DFT results

According to PBEsol, the (100) face of MgZn2Se3 (space group I-4m2, no. 119) (4.0 Å slab) has a surface energy of 0.4 J/m².

At the HISS level, the (001) face of Au3CuIn (space group Pmmn, no. 59) (15.6 Å slab) (remark: doubtful: it includes the strain energy of another functional's geometry) shows a surface energy of 0.9 J/m².

According to r²SCAN+SOC, the (10-10) face of LaRhSn (space group P-62m, no. 189) (6.4 Å slab) (remark: doubtful: it includes the strain energy of another functional's geometry) has a surface energy of 1.1 J/m².

At the PBEsol level, the (100) face of NaMg2AlSe4 (space group I-42m, no. 121) (9.4 Å slab) shows a surface energy of 0.6 J/m².